Calculated properties

SiO2 on Si(001) (model 2), Si atom (bonded to 1 H at 1.48 Å, 2 O at 1.61 to 1.64 Å and 1 Si at 2.36 Å; bonded to the added H; 0.6 Å into the Si from the interface) at a regular Si-Si bond with added 2 H (charge 0; 1.3 Å into the Si from the interface) in a stack
functional: r²SCAN ΔSCF on HSE06 geometries
remark: atoms' shifts narrowly missed their lab check; one small model of the interface; atoms move off their sites; the named bond stays whole, and another breaks; the frozen core made Si's shifts 12% too large in test molecules
core-level Si 2p binding-energy shift (relative to the mean line inside the Si without the defect): 1.87 eV

SiO2 on the basal planes of 4H-SiC, Si atom (bonded to 3 O at 1.71 to 1.84 Å; 0.0 Å from the defect's centre; 4.7 Å into the amorphous SiO2 from the interface at the Si face (0001) of 4H-SiC) at a Si dangling bond (backed by three O) (charge -1; 4.7 Å into the amorphous SiO2 from the interface at the Si face (0001) of 4H-SiC) in a stack
functional: PBEsol ΔSCF on HSE06 geometries
remark: atoms' shifts narrowly missed their lab check; one small model of the interface; the frozen core made Si's shifts 12% too large in test molecules
core-level Si 2p binding-energy shift (relative to the same atom without the defect): -2.74 eV
initial-state part of the Si 2p shift (relative to the same atom without the defect): -2.39 eV
final-state (screening) part of the Si 2p shift (relative to the same atom without the defect): -0.35 eV

diamond cubic silicon, yttrium substitutional (Y_{Si}), charge -1, atom: Si with 3 Si at 2.33 to 2.34 Å and 1 Y at 2.78 Å, 2.8 Å from the defect
functional: HSE06 ΔSCF on r²SCAN geometries
remark: such values missed their lab check; one k-point can split like atoms by about 0.3 eV; the frozen core may make Si's shifts 10 to 20% too large
core-level Si 2p binding-energy shift (relative to the perfect crystal): -1.08 eV